Calculated properties

Within spin-polarised G0W0 from HSE06, rhombohedral perovskite LaCuO3 is found to have a margin from the conduction edge up to the lowest empty d level by G0W0 from HSE06 of 0.00 eV.
Ca3NbO6 [P21, #4] (start: HSE06) was studied in spin-polarised G0W0 from HSE06, where its margin from the conduction edge up to the lowest empty d level by G0W0 from HSE06 equals 3.40 eV.
Li4NbO5 [P-1, #2] (start: HSE06) was studied in spin-polarised G0W0 from HSE06, where its margin from the conduction edge up to the lowest empty d level by G0W0 from HSE06 equals 3.64 eV.
Within spin-polarised G0W0 from HSE06, Cu2ZnO4 [Fd-3m, #227] (start: HSE06) is found to have a margin from the conduction edge up to the lowest empty d level by G0W0 from HSE06 of 0.00 eV.